Within r²SCAN+rVV10, a 2-atom rhodium cluster adsorbed on the α-cristobalite SiO<sub>2</sub>(101) surface bearing 2.4 trimethylsiloxy and 2.4 OH groups per nm² (lowest form found, unreacted with the surface) (remark: this method missed its lab check; an atom lies within the surface; may include a change of the surface itself; rests on an intact structure that is metastable against reacting with the surface) is found to have an energy gain per atom on clustering of isolated adatoms (positive if clustering is favorable) of 0.58 eV and an E<sub>detach</sub> (one atom to an isolated adatom) of 1.16 eV. Within rev-vdW-DF2, a 2-atom Ru cluster on Si(100)-(2×1), with one Cl on each dimer atom (lowest form found, including any reaction with the surface) (remark: the same calculation in r2SCAN+rVV10 missed its lab check; an atom lies within the surface; the lowest form lies wholly beneath the top layer; it reacts with the surface, and a lower structure may well be missing) is found to have an energy gain per atom on clustering of isolated adatoms (positive if clustering is favorable) of 0.57 eV and an energy per atom relative to the bulk metal of 1.25 eV. Within GGA-PBEsol, a 5-atom Zn cluster on Ta(110) (lowest form found, unreacted with the surface) (remark: the same calculation in r2SCAN+rVV10 missed its lab check) is found to have an energy gain per atom on clustering of isolated adatoms (positive if clustering is favorable) of 0.12 eV, an E<sub>detach</sub> (one atom to an isolated adatom) of 0.19 eV, an energy per atom relative to the bulk metal of -0.33 eV, a cohesive energy per atom of the adsorbed cluster, including its bonding to the surface, vs. free atoms (positive = bound) of 1.91 eV and a binding energy relative to separate adsorbed clusters of 3 and 2 atoms (positive if bound) of 0.23 eV. a 4-atom W cluster on hydroxylated α-Al2O3(0001), with 15.3 bridging OH per nm² (lowest form found, unreacted with the surface) was studied in GGA-PBEsol (remark: the same calculation in r2SCAN+rVV10 missed its lab check; may include a change of the surface itself; the intact adatom is only metastable; rests on an intact structure that is metastable against reacting with the surface), where its energy gain per atom on clustering of isolated adatoms (positive if clustering is favorable) equals 3.86 eV and its E<sub>detach</sub> (one atom to an isolated adatom) equals 5.49 eV. the Re_6 cluster on the bare CoSi<sub>2</sub>(111) surface, Si-Co-Si trilayer termination (lowest form found, unreacted with the surface) was studied in RPBE (remark: the same calculation in r2SCAN+rVV10 missed its lab check; a much lower form counts as reacted only by a slightly stretched bond; rests on an intact structure that is metastable against reacting with the surface; the flat form isn't level), where its energy gain per atom on clustering of isolated adatoms (positive if clustering is favorable) equals -0.65 eV, its energy per atom relative to the bulk metal equals 1.29 eV, its cohesive energy per atom of the adsorbed cluster, including its bonding to the surface, vs. free atoms (positive = bound) equals 5.75 eV, its binding energy relative to separate adsorbed clusters of 4 and 2 atoms (positive if bound) equals 1.06 eV and its binding energy relative to separate adsorbed clusters of 3 and 3 atoms (positive if bound) equals 1.61 eV. Within RPBE, 2-atom antimony cluster on the (0001) surface of cobalt (lowest form found, unreacted with the surface) (remark: the same calculation in r2SCAN+rVV10 missed its lab check) is found to have an energy gain per atom on clustering of isolated adatoms (positive if clustering is favorable) of 0.10 eV, an E<sub>detach</sub> (one atom to an isolated adatom) of 0.21 eV and a cohesive energy per atom of the adsorbed cluster, including its bonding to the surface, vs. free atoms (positive = bound) of 3.37 eV. Mo_4 on ML 1T-SnS<sub>2</sub> (lowest form found, unreacted with the surface) was studied in HSE06+D3(BJ)//r²SCAN+rVV10 (remark: the same calculation in r2SCAN+rVV10 missed its lab check; rests on an intact structure that is metastable against reacting with the surface), where its energy gain per atom on clustering of isolated adatoms (positive if clustering is favorable) equals -0.42 eV. Within RPBE, a 4-atom titanium nucleus on the clean distorted cubic TaN(100) surface (lowest form found, unreacted with the surface) (remark: the same calculation in r2SCAN+rVV10 missed its lab check; the intact adatom is only metastable; rests on an intact structure that is metastable against reacting with the surface; a soft, vacancy-free slab, unlike the real crystal) is found to have an energy gain per atom on clustering of isolated adatoms (positive if clustering is favorable) of 0.64 eV and an E<sub>detach</sub> (one atom to an isolated adatom) of 1.60 eV. Within rev-vdW-DF2, a 4-atom ruthenium nucleus on the clean GaN(10-10) surface (lowest form found, unreacted with the surface) (remark: the same calculation in r2SCAN+rVV10 missed its lab check; the intact adatom is only metastable; a larger cell may hold a lower, longer shape) is found to have an energy gain per atom on clustering of isolated adatoms (positive if clustering is favorable) of 1.60 eV and an E<sub>detach</sub> (one atom to an isolated adatom) of 2.94 eV. Within r²SCAN+rVV10, a 4-atom Zn cluster on a free monolayer of MoS2, with one top S in 16 missing (lowest form found, unreacted with the surface) (remark: this method missed its lab check; each separated part has a vacancy of its own) is found to have an energy gain per atom on clustering of isolated adatoms (positive if clustering is favorable) of -0.14 eV, an E<sub>detach</sub> (one atom to an isolated adatom) of -0.34 eV and a binding energy relative to separate adsorbed clusters of 2 and 2 atoms (positive if bound) of -0.53 eV. Within RPBE, a 3-atom tin nucleus on the clean RuO<sub>2</sub>(110) surface (lowest form found, unreacted with the surface) (remark: the same calculation in r2SCAN+rVV10 missed its lab check; the slab's magnetism may be an artefact) is found to have an energy gain per atom on clustering of isolated adatoms (positive if clustering is favorable) of -0.26 eV and a cohesive energy per atom of the adsorbed cluster, including its bonding to the surface, vs. free atoms (positive = bound) of 3.03 eV. Within r²SCAN+rVV10, 4-atom indium cluster on the (111) surface of silver (lowest form found, unreacted with the surface) (remark: this method missed its lab check; a larger cell may hold a lower, longer shape) is found to have an energy gain per atom on clustering of isolated adatoms (positive if clustering is favorable) of 0.27 eV, an E<sub>detach</sub> (one atom to an isolated adatom) of 0.46 eV, a cohesive energy per atom of the adsorbed cluster, including its bonding to the surface, vs. free atoms (positive = bound) of 2.69 eV and a binding energy relative to separate adsorbed clusters of 2 and 2 atoms (positive if bound) of 0.63 eV. Within r²SCAN+rVV10, a 3-atom palladium nucleus on the clean InP(110) surface (lowest form found, including any reaction with the surface) (remark: this method missed its lab check; an atom lies within the surface; includes the cost of raising sunken adatoms to the surface; it reacts with the surface, and a lower structure may well be missing) is found to have an energy gain per atom on clustering of isolated adatoms (positive if clustering is favorable) of 0.24 eV. Within rev-vdW-DF2, a 2-atom Co cluster on β-Si<sub>3</sub>N<sub>4</sub>(0001) with 6.0 Si-H and 6.0 NH per nm² (lowest form found, including any reaction with the surface) (remark: the same calculation in r2SCAN+rVV10 missed its lab check; it reacts with the surface, and a lower structure may well be missing) is found to have an energy gain per atom on clustering of isolated adatoms (positive if clustering is favorable) of 0.72 eV, an energy per atom relative to the bulk metal of 2.34 eV and a cohesive energy per atom of the adsorbed cluster, including its bonding to the surface, vs. free atoms (positive = bound) of 2.83 eV. Within rev-vdW-DF2, ZnO(10-10)-supported Sb_2 (clean surface, wurtzite phase) (lowest form found, unreacted with the surface) (remark: the same calculation in r2SCAN+rVV10 missed its lab check) is found to have an energy gain per atom on clustering of isolated adatoms (positive if clustering is favorable) of 0.82 eV, an E<sub>detach</sub> (one atom to an isolated adatom) of 1.64 eV and a cohesive energy per atom of the adsorbed cluster, including its bonding to the surface, vs. free atoms (positive = bound) of 2.74 eV. Au_3/TiO<sub>2</sub>(110) (rutile, clean surface) (lowest form found, unreacted with the surface) was studied in GGA-PBEsol (remark: the same calculation in r2SCAN+rVV10 missed its lab check; depends on the slab's thickness), where its energy gain per atom on clustering of isolated adatoms (positive if clustering is favorable) equals 1.43 eV, its E<sub>detach</sub> (one atom to an isolated adatom) equals 1.51 eV, its energy per atom relative to the bulk metal equals 1.48 eV and its cohesive energy per atom of the adsorbed cluster, including its bonding to the surface, vs. free atoms (positive = bound) equals 2.25 eV. Within RPBE, a 2-atom Ta cluster on Rh(111) (lowest form found, unreacted with the surface) (remark: the same calculation in r2SCAN+rVV10 missed its lab check) is found to have an energy gain per atom on clustering of isolated adatoms (positive if clustering is favorable) of -0.20 eV, an E<sub>detach</sub> (one atom to an isolated adatom) of -0.39 eV, an energy per atom relative to the bulk metal of 0.41 eV and a cohesive energy per atom of the adsorbed cluster, including its bonding to the surface, vs. free atoms (positive = bound) of 7.07 eV. Mn_6 cluster on monolayer WS<sub>2</sub> (lowest form found, unreacted with the surface) was studied in rev-vdW-DF2 (remark: the same calculation in r2SCAN+rVV10 missed its lab check), where its energy gain per atom on clustering of isolated adatoms (positive if clustering is favorable) equals 1.26 eV. Within RPBE, the Ag_4 cluster on Mo(110) with a 1/2 ML (2×1) O overlayer in threefold hollows (lowest form found, unreacted with the surface) (remark: the same calculation in r2SCAN+rVV10 missed its lab check; a larger cell may hold a lower, longer shape) is found to have an energy gain per atom on clustering of isolated adatoms (positive if clustering is favorable) of 0.08 eV, an E<sub>detach</sub> (one atom to an isolated adatom) of -0.05 eV, an energy per atom relative to the bulk metal of 0.44 eV and a cohesive energy per atom of the adsorbed cluster, including its bonding to the surface, vs. free atoms (positive = bound) of 1.58 eV. Within RPBE, a cluster of 3 Zn atoms on adsorbate-free tetragonal W<sub>2</sub>N(001) isostructural with β-Mo<sub>2</sub>N (lowest form found, unreacted with the surface) (remark: the same calculation in r2SCAN+rVV10 missed its lab check; the surface is metastable, as it has a lower form) is found to have an energy gain per atom on clustering of isolated adatoms (positive if clustering is favorable) of -0.04 eV, an E<sub>detach</sub> (one atom to an isolated adatom) of 0.31 eV, an energy per atom relative to the bulk metal of -0.29 eV and a cohesive energy per atom of the adsorbed cluster, including its bonding to the surface, vs. free atoms (positive = bound) of 1.03 eV. a 6-atom bismuth nucleus on the clean MgO(100) surface (lowest form found, unreacted with the surface) was studied in rev-vdW-DF2 (remark: the same calculation in r2SCAN+rVV10 missed its lab check), where its energy gain per atom on clustering of isolated adatoms (positive if clustering is favorable) equals 1.84 eV, its E<sub>detach</sub> (one atom to an isolated adatom) equals 2.31 eV, its cohesive energy per atom of the adsorbed cluster, including its bonding to the surface, vs. free atoms (positive = bound) equals 2.36 eV, its binding energy relative to separate adsorbed clusters of 4 and 2 atoms (positive if bound) equals 1.08 eV and its binding energy relative to separate adsorbed clusters of 3 and 3 atoms (positive if bound) equals 1.92 eV. a 4-atom rhenium nucleus on the clean TiC(100) surface (lowest form found, unreacted with the surface) was studied in RPBE (remark: the same calculation in r2SCAN+rVV10 missed its lab check; a cluster reacted with the surface in this method), where its energy gain per atom on clustering of isolated adatoms (positive if clustering is favorable) equals 1.38 eV, its E<sub>detach</sub> (one atom to an isolated adatom) equals 3.34 eV, its energy per atom relative to the bulk metal equals 1.68 eV, its cohesive energy per atom of the adsorbed cluster, including its bonding to the surface, vs. free atoms (positive = bound) equals 5.37 eV and its binding energy relative to separate adsorbed clusters of 2 and 2 atoms (positive if bound) equals 3.97 eV. 2-atom iridium cluster on the (111) surface of aluminum (lowest form found, including any reaction with the surface) was studied in r²SCAN+rVV10 (remark: this method missed its lab check; it reacts with the surface, and a lower structure may well be missing), where its energy gain per atom on clustering of isolated adatoms (positive if clustering is favorable) equals 0.28 eV, its energy per atom relative to the bulk metal equals -1.25 eV and its cohesive energy per atom of the adsorbed cluster, including its bonding to the surface, vs. free atoms (positive = bound) equals 8.82 eV. Within HSE06+D3(BJ)//r²SCAN+rVV10, a 4-atom Co cluster on bare hexagonal La<sub>2</sub>O<sub>3</sub>(0001) (lowest form found, unreacted with the surface) (remark: the same calculation in r2SCAN+rVV10 missed its lab check) is found to have an energy gain per atom on clustering of isolated adatoms (positive if clustering is favorable) of 0.84 eV, a cohesive energy per atom of the adsorbed cluster, including its bonding to the surface, vs. free atoms (positive = bound) of 2.21 eV and a binding energy relative to separate adsorbed clusters of 2 and 2 atoms (positive if bound) of 1.49 eV.